Computed values

[r²SCAN+rVV10] amorphous SiO2 with 4.1 OH per nm², reaction O-H* + HfI4 → O-HfI3* + HI at a full inhibitor layer of trimethoxy(propyl)silane (bound by Si(nPr)(OMe)3 + H* → SiC5H13O2* + CH4O; 2.8 per nm²), 1.45 nm² cell (remark: one patch of a glass that a learned potential made; the slab has a lower form): Bader atomic charge of the O atom taking part in the reaction, at the transition state = -1.50 e, Bader atomic charge of the H atom taking part in the reaction, at the transition state = 0.04 e, Bader atomic charge of the Hf atom taking part in the reaction, at the transition state = 2.35 e, Bader atomic charge of the I atom taking part in the reaction, at the transition state = 0.01 e